compound, space group, functional, result
Heusler SnMnNi2, Fm-3m, r2SCAN meta-GGA, real part ε_1 of the complex permittivity for 633 nm light 0.74; imaginary permittivity ε″ at 633 nm 14
In4Ni2MgCa, Amm2, r2SCAN meta-GGA, volume per atom 20.2 Å³/atom